DFT results

BaCu₄As₂ (space group Cmmm, orthorhombic) was studied in r²SCAN, where its volume-normalized absorption cross section of a small nanosphere in water (400–700 nm) equals 16 μm²/μm³ and its volume-normalized absorption cross section of a small nanosphere in water (700–1350 nm) equals 13 μm²/μm³.
Zr₂IrPt₅ (space group Pbam, orthorhombic) was studied in r²SCAN, where its volume-normalized absorption cross section of a small nanosphere in water (400–700 nm) equals 7.0 μm²/μm³ and its volume-normalized absorption cross section of a small nanosphere in water (700–1350 nm) equals 2.7 μm²/μm³.
Ta2CuAu (space group P4mm) was studied in r²SCAN, where its volume-normalized absorption cross section of a small nanosphere in water (400–700 nm) equals 14 μm²/μm³ and its volume-normalized absorption cross section of a small nanosphere in water (700–1350 nm) equals 5.2 μm²/μm³.
Within r²SCAN, Mg₅PdGa₄ (space group P4/mmm, tetragonal) is found to have a volume-normalized absorption cross section of a small nanosphere in water (400–700 nm) of 14 μm²/μm³ and a volume-normalized absorption cross section of a small nanosphere in water (700–1350 nm) of 0.82 μm²/μm³.
BaPt₂BiAs (space group P2₁/m, monoclinic) was studied in r²SCAN, where its volume-normalized absorption cross section of a small nanosphere in water (400–700 nm) equals 22 μm²/μm³ and its volume-normalized absorption cross section of a small nanosphere in water (700–1350 nm) equals 7.5 μm²/μm³.
Zr₃PtAl₃Si₂ (space group P6̄2m, hexagonal) was studied in r²SCAN, where its volume-normalized absorption cross section of a small nanosphere in water (400–700 nm) equals 12 μm²/μm³ and its volume-normalized absorption cross section of a small nanosphere in water (700–1350 nm) equals 4.6 μm²/μm³.
RuRh2Ga4 (space group I4/mmm) was studied in r²SCAN, where its volume-normalized absorption cross section of a small nanosphere in water (400–700 nm) equals 18 μm²/μm³ and its volume-normalized absorption cross section of a small nanosphere in water (700–1350 nm) equals 6.0 μm²/μm³.
Within r²SCAN, Mg₁₅Sn (space group P6̄m2, hexagonal) is found to have a volume-normalized absorption cross section of a small nanosphere in water (400–700 nm) of 5.3 μm²/μm³ and a volume-normalized absorption cross section of a small nanosphere in water (700–1350 nm) of 1.3 μm²/μm³.
Within r²SCAN, CoCu₇ (space group Fm3̄m, cubic) is found to have a volume-normalized absorption cross section of a small nanosphere in water (400–700 nm) of 23 μm²/μm³ and a volume-normalized absorption cross section of a small nanosphere in water (700–1350 nm) of 2.6 μm²/μm³.
Y₆Bi₂TeSe₃ (space group C2/m, monoclinic) was studied in r2SCAN+rVV10, where its volume-normalized absorption cross section of a small nanosphere in water (400–700 nm) equals 17 μm²/μm³ and its volume-normalized absorption cross section of a small nanosphere in water (700–1350 nm) equals 13 μm²/μm³.
LaMgIn (space group Imma, orthorhombic) was studied in r²SCAN, where its volume-normalized absorption cross section of a small nanosphere in water (400–700 nm) equals 19 μm²/μm³ and its volume-normalized absorption cross section of a small nanosphere in water (700–1350 nm) equals 4.2 μm²/μm³.
CaYGa (space group P6₃/mmc, hexagonal) was studied in r²SCAN, where its volume-normalized absorption cross section of a small nanosphere in water (400–700 nm) equals 19 μm²/μm³ and its volume-normalized absorption cross section of a small nanosphere in water (700–1350 nm) equals 4.0 μm²/μm³.